DFT results

[rev-vdW-DF2] Ta(NH2)Cp(CO)2 adsorbed on N-terminated ε-TaN(10-11): longest intra-adsorbate C-C bond length = 1.43 angstrom, longest carbon-oxygen bond length in the adsorbate = 1.36 angstrom, d_Ta–N of the adsorbed species = 2.26 angstrom
[RPBE//r2SCAN+rVV10] β-Si3N4(0001) with mixed OH (6.0 per nm²) and NH (6.0 per nm²) termination, reaction O-H* + ZnEt2 → O-ZnEt* + C2H6 (first ligand exchange), 1.50 nm² cell (remark: not checked against measurements): adsorption energy before reaction, E(adsorbed) − E(separated) = 0.49 eV, E(separated products) − E(separated reactants) = -0.99 eV, ΔE_rxn from the separated reactants to the separated products, at the most favourable site found = -0.87 eV, reaction energy excluding product desorption (separated reactants to adsorbed products) = -0.82 eV, energy of desorption of the gaseous product = -0.17 eV
[r2SCAN+rVV10] a-Al2SiO5, reaction Al-O + HCl → Al-Cl + H-O of one molecule with one Al-O bond, at one 1.92 Å bond picked for a low transition state, with the attacked Al bonded to 5 O, and the leaving O to 3 Al at angles of 124° and 127° to the bond, with the molecule beside it, before it reacts (remark: a learned potential made the glass): Bader charge on Al at the site of attack = 2.51 e, net atomic charge of the leaving O from Bader analysis = -1.66 e, Bader charge of the chlorine from the molecule = -0.44 e, atoms-in-molecules (AIM) net charge of the transferred hydrogen = 0.41 e
[GGA-PBEsol] F_i in a supercell of m-HfO2(001) between TiN(111) electrode slabs, 1.3 Å from the electrode's outer plane at interface 1, 6.3×10¹³ per cm² (remark: one site in one model; the oxide holds a little charge at the Fermi level; only its sign was checked against measurements): ΔΦB,n (> 0 when the effective work function increases) = -0.06 eV
[r²SCAN] monoclinic HfO2, Ba-Sr pair (Ba_Hf–Sr_Hf), charge -2, on the O site with 3 Hf at 2.04 to 2.14 Å: partial charge q from Bader analysis of one O atom 3.2 Å away from the defect center, the lower in signed value of 2 types there = -1.35 e, O QTAIM charge (single atom, 3.2 Å from the defect centre, higher-valued of 2 site types there) = -1.28 e, Bader charge of one O atom 3.5 Å from the defect center = -1.29 e, Bader charge of one O atom 3.7 Å from the defect center = -1.34 e, Bader charge of one O atom 3.9 Å from the defect center = -1.35 e, Bader charge of one O atom 4.1 Å from the defect center = -1.34 e
[RPBE//rev-vdW-DF2] the reaction Ni(tmeda)Cl2(g) + 3/2 [Al(N(CH3)2)3]2(g) → NiAl(s) + 2 Al(N(CH3)2)2Cl(g) + tmeda(g) + 5 CH3NCH2(g) + 5/2 H2(g), tmeda: tetramethylethylenediamine (remark: this method missed its lab check, putting depositions too far uphill): E_elec(products) − E_elec(reactants) = 3.94 eV, thermodynamic driving force as ΔG of reaction at 200 °C, each gas at 1 bar = -3.56 eV, thermodynamic driving force as ΔG of reaction at 300 °C, each gas at 1 bar = -4.90 eV, thermodynamic driving force as ΔG of reaction at 400 °C, each gas at 1 bar = -6.23 eV
[r2SCAN on r2SCAN+rVV10 geometries] bare AlN(10-10), adsorbed RuCp2 (with a ligand detached from its metal), coverage 1.08 per nm² (remark: partly dissociated, with a bond stretched by over 18%): vacuum level (VL) shift due to the adsorbate, referenced to the adsorbate-free surface = -1.15 eV
[HSE] 4H-SiC [P63mc], Nb on Si's site, 4H polytype, charge -1, spin 1, on the quasi-cubic site of Si, about C3v symmetry, nucleus: Si with 4 C at 1.84 to 1.92 Å, 2.9 Å from the atom with the most spin, mean of 3 alike (remark: the isotropic part lacks core polarization): ²⁹Si a_iso = -25.9 MHz, ²⁹Si anisotropic hyperfine parameter b (with A∥ = a + 2b) = -0.54 MHz
[PBEsol ΔSCF on r2SCAN+rVV10 geometries] bare Si0.5Ge0.5(100), with buckled dimers (p(2×2)), C atom (in C2H5Zn; bonded to 3 H and C) of reacted ZnEt2 (split into C2H5Zn (on Ge) and C2H5 (on Si)), coverage 0.82 per nm² (remark: its lab check passed, but had no case like this; one random arrangement of the alloy; other products may be lower): C 1s binding energy (referenced to the vacuum level of the adsorbate-free surface, calibrated to one measured line) = 289.40 eV
[ωB97M-V//ωB97X-D3(BJ)] gas-phase dissociation NbPhF4⁻ → NbPhF3 + F⁻ (remark: not checked against measurements): fragmentation energy at 0 K = 3.95 eV
[r²SCAN] amorphous In-Ga oxide (In:Ga = 1:2), O atom (bonded to 3 Ga; 2.99 Å from the defect) at interstitial H (charge +1; as a hydroxyl; nearest metals Ga at 2.3 Å, In at 2.7 Å, Ga at 3.1 Å, In at 3.3 Å and Ga at 3.3 Å) (remark: not checked against measurements; a learned potential made the glass; without the cell's charged background, about 0.2 eV higher per unit of positive charge; with the core hole its sign may differ): O 1s XPS binding energy shift (initial-state approximation) referenced to the mean of all O sites in the defect-free film = -0.12 eV, initial-state oxygen 1s core-electron binding energy minus that of the same atom without the defect = 0.14 eV
[TASK on r2SCAN geometries] GaSb (F-43m) with Si on 3.12% of the Sb sites (5.5×10²⁰ cm⁻³), periodic array of neutral dopants, at the undoped r2SCAN+rVV10 lattice, no spin-orbit coupling (remark: the same calculation in HSE06 missed its lab check): blue shift of the absorption edge = 0.511 eV, hole optical mass = 0.309 m0, unscreened free-carrier plasma energy = 1.57 eV